Crystal & Space group & Theory & Mean atomic volume [Å³ per atom] \\
\hline
PdZnInGa & I4mm & r2SCAN & 18.1 \\